| formula | case | method | remark | result |
|---|---|---|---|---|
| aqueous [Co(NH3)(OH)(H2O)4]²⁺ | octahedral, singlet | ωB97M-V/SMD//B3LYP-D4 with 12 explicit outer waters | - | total intrinsic atomic orbital charge on the outer waters 0.53 e |
| Cl atom transfer from adsorbed SiClI2 to the Si-terminated C54-TiSi2(111) surface, leaving SiI2* | - | harmonic transition-state theory on rev-vdW-DF2 | this method missed its lab check on barriers | log10 of the forward rate constant in s⁻¹ (200 °C) 10.1; log10 of the forward rate constant in s⁻¹ (300 °C) 10.6; log10 of the forward rate constant in s⁻¹ (400 °C) 10.9; log10 of the backward rate constant in s⁻¹ (300 °C, per site at unit coverages) 10.9 |
| 2-atom W cluster on the Pt(111) surface | minimum-energy configuration found, non-reacted with the surface | r²SCAN+rVV10 | this method missed its lab check; the program warned about an electronic state | binding energy per atom against isolated adatoms (positive if bound) -0.12 eV; energy to detach one atom as an isolated adatom -0.25 eV; energy per atom relative to the bulk metal 2.11 eV; binding energy per atom against free atoms (positive if bound) 6.25 eV |
| Ta(NMe2)5 adsorbed on TiN(111), with a full layer of O in the places of the next N | intact molecule, surface coverage 0.68 nm^-2 | r²SCAN+rVV10 | partly dissociated, with a bond stretched by over 18%; an idealized termination; a bond of the surface opens | deformation energy of the surface 1.56 eV; deformation energy of the adsorbate 1.37 eV; interaction energy of the deformed adsorbate and surface -4.80 eV; nonlocal dispersion term of the adsorption energy -0.76 eV |
| amorphous In-Zn oxide (In:Zn = 1:1) | O atom (neighbours Zn at 1.93 Å (which has 5 O), In at 2.12 Å (6 O), In at 2.15 Å (6 O), In at 2.27 Å (6 O)), defect-free, quenched sample 3, 1 eV broadening, energy scale calibrated to ZnO's measured peak | r²SCAN with half a core hole | not checked against measurements; a learned potential made the glass | peak cross-section of the O K-edge absorption (1st of 3 peaks) 1.01 Mb; peak cross-section of the O K-edge absorption (2nd of 3 peaks) 1.02 Mb; peak cross-section of the O K-edge absorption (3rd of 3 peaks) 0.93 Mb |
| interstitial La in amorphous SiBCN containing 8% H | in the +1 charge state, mean over the most stable site of each cell | r2SCAN meta-GGA | this method missed its lab check; the glass is a bond-switching model; the guest binds to a flaw of the glass in some cells | distance from La to its nearest atom 2.41 Å |
| zinc-blende AlP | nickel in an interstitial position | DD-RSH-CAM | a lower state may be missing; this method missed its lab check on levels | zero phonon line (electron capture at charge +2) 1.78 eV; relaxation energy (electron capture at charge +2) 0.21 eV; mean phonon energy (electron capture at charge +2) 48 meV; lower bound on the Huang Rhys factor (electron capture at charge +2) 4.5; classical barrier to nonradiative capture (electron capture at charge +2) 2.88 eV; emission peak if radiative (electron capture at charge +2) 1.57 eV |
| BaTiO3 (perovskite, 8 f.u. cell, 4 Zr in place of Ti) | one quasi-random cell, stress-free, space group Cc | r²SCAN+rVV10 | not checked against measurements | mean bond length of Ba 2.900 Å; shortest bond of Ba 2.811 Å; effective coordination number of Ba 11.9; largest displacement of Ba from its ideal site 0.10 Å; mean bond length of Ti 1.944 Å; shortest bond of Ti 1.825 Å |
| an isolated pair of neutral P and K atoms | lowest electronic state found, head-on collision, by centre-of-mass energy | scalar-relativistic CCSD(T) | not checked against measurements | distance of closest approach (at 1000 eV) 0.4374 Å; distance of closest approach (at 3000 eV) 0.2762 Å |
| rock salt GaN with Be on 4.17% of the cation sites and O on 4.17% of the anion sites | stress-free, one quasi-random Ga46Be2N46O2 cell | r²SCAN+rVV10 | - | effective coordination number of O 5.0; mean bond length of O 2.106 Å |
| [MnF5]2− in water | square pyramidal, quintet | ωB97M-V/SMD//B3LYP-D4 with no outer waters | - | HOMO energy -9.811 eV; LUMO energy (may be a diffuse state) 0.176 eV; continuum solvation energy -880.6 kJ/mol; dipole moment (about the center of mass) 3.20 D |
| one Rh atom on free-standing monolayer 1T-PtSe2 with one Se vacancy in the upper face | at the transition state for passing through | r²SCAN+rVV10 | - | height above the sheet's mid-plane 0.45 Å; Bader charge of Rh 0.26 e; Hirshfeld moment of Rh 0.75 μB; net spin moment 1 μB; shortest Rh-Se distance 2.38 Å; shortest Rh-Pt distance 2.47 Å |
| gas-phase dissociative ionization e⁻ + Ru(cod)(CO) → Ru(cod) + CO⁺ + 2 e⁻ | cod: 1,5-cyclooctadiene | PBE0-D3(BJ)//ωB97X-D3(BJ) | not checked against measurements | thermochemical threshold energy at 0 K 15.82 eV |
| AlAs coherently grown on (001)-oriented GaAs | As atom (bonded to 4 Al at 2.46 Å; 7.8 Å into the AlAs from the interface) in a stack | HSE06 ΔSCF | atoms' shifts narrowly missed their lab check; one small model of the interface; includes this model's interface dipole | core-level As 3d binding-energy shift (relative to the mean line inside the GaAs) -0.09 eV |
| MeOH adsorbed on amorphous Al2O3 with 7.2 F per nm² | intact molecule, surface coverage 0.90 nm^-2 | r²SCAN+rVV10 | one small patch, and a learned potential made the glass; the surface is metastable, as it has a lower form | deformation energy of the surface 0.39 eV; deformation energy of the adsorbate 0.05 eV; interaction energy of the deformed adsorbate and surface -2.02 eV; nonlocal dispersion term of the adsorption energy -0.16 eV; zero-point energy change on adsorption 0.09 eV; highest harmonic wavenumber of the adsorbate 3782 cm-1 |
| CrSi2-type NbGe2 | r2SCAN-optimized geometry | LAK + Boltzmann transport with a constant mean free path | not checked against measurements | transverse orbital magnetoresistance Δρ/ρ (averaged over three axes, with field times mean free path at 100 T nm) 1.2 %; transverse orbital magnetoresistance Δρ/ρ (averaged over three axes, with field times mean free path at 1000 T nm) 39 %; longitudinal orbital magnetoresistance Δρ/ρ (averaged over three axes, with field times mean free path at 100 T nm) 0.62 %; longitudinal orbital magnetoresistance Δρ/ρ (averaged over three axes, with field times mean free path at 1000 T nm) 19 % |